Simulation summary

When Ti-doped polar orthorhombic HfO2 (Pca2₁) with Ti on 6.25% of cation sites ((001) film at +1% biaxial strain, one quasi-random Hf30Ti2O64 cell, uniform polarization reversal with the polar and spacer layers swapping roles) is calculated with GGA-PBEsol (remark: not checked against measurements), the end-point energy difference of the switching path (final minus initial) at fixed dopant arrangement is 0.0 meV per formula unit and the P_s = ΔP/2 along the c axis is 49.8 μC cm⁻².

We ran transition-state theory with Eckart tunneling on ωB97M-V//ωB97X-D3(BJ) on the gas-phase reaction Hf(CH3O)3Cp + HOSiH2OSiH2OH → Hf(OSiH2OSiH2OH)(CH3O)2Cp + CH3OH (second reactant: a molecular model of a pair of neighbouring silanols; surface modeled: silica) (remark: not checked against measurements; a proton relay through the neighboring OH wasn't searched, and can be far lower; overstated, as the saddle lies below the reactants) and found that its common logarithm of the limiting high-pressure reaction probability per collision at 100 °C is -0.9 and its common logarithm of the limiting high-pressure reaction probability per collision at 200 °C is -2.5.

We ran LAK on r2SCAN geometries on an In atom (bonded to 5 O; 3.36 Å from the defect) at interstitial H (charge -1; as a hydroxyl; nearest metals Zn at 2.4 Å, Zn at 2.4 Å, Ga at 2.8 Å, In at 2.9 Å and Ga at 3.0 Å) in amorphous In-Ga-Zn oxide (In:Ga:Zn = 2:1:1) (remark: such values missed their lab check, which had only other elements; a learned potential made the glass; it may ionize in a larger cell; metals trap two of the electrons, and in HSE06 such forms are almost never as stable as charge +1) and found that its ¹¹⁵In NMR quadrupolar coupling parameter C_Q is 148 MHz.

We ran GGA-PBEsol on the band of the umbrella of CH3 bonded to Si (3 modes per cell) at the reacting site before the step SiMe3* → SiMe2* + Me* (earlier: SiMe3(NMe2) dissociates at its bond to NMe2) on bare Al(111) (1.1 nm² cell) (remark: not checked against measurements) and found that its I_IR per cell (E ⊥ surface) is 6.9 km/mol.

When Be on Si's site next to vanadium (V, which isn't a vacancy) on Si's site in 4H-SiC [P63mc] (4H polytype, charge 0, spin 1/2, on the hexagonal site of Si and the quasi-cubic site of Si, about C1 symmetry) is calculated with PBEsol on HSE06 geometries, the sum of Be atomic spin populations is 0.06 electrons, the sum of C atomic spin populations is 0.86 electrons, the sum of Si atomic spin populations is 0.07 electrons and the sum of V atomic spin populations is 0.01 electrons.

We ran HISS on Fe replacing Zr in monoclinic ZrO2 [P21/c] (net spin 5 μB at charge +1 and 4 μB at charge 0) (remark: the spin is unsure; a lower electronic state was found; such values missed their lab check) and found that its E_rel (q = +1, from the q = 0 geometry) is 1.44 eV, its S_HR in charge state +1, from the geometry of charge state 0 is 38, its effective phonon energy ħΩ in charge state +1, along the +1/0 configuration coordinate is 33 meV, its E_rel (q = 0, from the q = +1 geometry) is 1.46 eV, its S_HR in charge state 0, from the geometry of charge state +1 is 38 and its effective phonon energy ħΩ in charge state 0, along the +1/0 configuration coordinate is 34 meV.

When a Zn atom (bonded to 4 O at 1.96 to 2.05 Å) in amorphous In-Zn mixed oxide with a molar In-to-Zn ratio of 1:3 (defect-free, quenched sample 6) is calculated with HSE06 on r2SCAN geometries (remark: such values missed their lab check; a learned potential made the glass), the ⁶⁷Zn C_Q is 16.1 MHz.

When Ca on Al's site next to Hf on Al's site in alpha-Al2O3 [R-3c] (in its lowest form at each charge) is calculated with HSE (remark: the supercell may bias an open shell's anisotropy; not checked against measurements), the rate of change of the formation energy with equibiaxial tensile strain in (001), charge +1, Fermi level at the top of the valence band is -564 meV/%, the rate of change of the formation energy with uniaxial-stress tensile strain along [100], q = +1, Fermi energy at the valence band edge, lowest value over orientations is -228 meV/% and the maximum strain derivative of the defect formation energy over orientations, uniaxial tension along [100], charge state +1, Fermi level at the VBM is -179 meV/%.